Computed values

Formula; Symmetry; System; Functional; log10 of the F tracer diffusivity D* (or its upper limit) from 800 K MD simulations of the pristine crystal with a universal ML force field [cm²/s]; Decimal logarithm of the perfect-crystal fluorine-ion conductivity at 800 K (universal-potential molecular dynamics, estimate or upper limit) [S/cm]; Activation energy of fluorine self-diffusion in the pristine crystal from universal-potential molecular dynamics [eV]
tetragonal thallium bismuth fluoride TlBiF₄; P4/mmm; element: F, temperature: 800, vacancies: 0; PET-MAD, by classical dynamics; -4.88; 0.03; 0.19